First-principles data

DFT (PBEsol) gives CdZnMn4O8 (space group F222) (-1.5% biaxial strain in the (001) plane) a max. atomic spin moment m_s of 3.032 μ_B, a strain energy E_s of 3.105 meV atom⁻¹ and an average in-plane normal stress (+ tensile, − compressive) of -2.754 GPa.

DFT (PBE) gives Ru4Co (space group #166) (+1.2% (0001) biaxial strain) a calculated band gap E_g of 0.00 eV.

DFT (PBE) gives K6NbPSe8 (space group R3) a formation energy per atom of -1.00 eV per atom.

DFT (PBEsol) predicts that Sc2OSeTe (space group #160) has a volume of 19.0 Å3/atom.

r2SCAN meta-GGA predicts that PdNi3Si4 (space group #6) has a mean distance d_avg of the 10 nearest atoms from the Pd site of 2.574 Å.

MACE-MPA-0 (machine-learned potential) predicts that AgBSi (space group P63/mmc) (remark: doubtful: it relaxed to a cell whose proportions differ from the given one's by over 8%) has a formation energy per atom of 0.36 eV per atom.

revPBE predicts that In2AsSb (space group P-4m2) has a volume of 33.5 Å3/atom.

MACE-MPA-0 (machine-learned potential) predicts that Y2SiWO8 (space group #82) has a volume of 12.1 Å3/atom.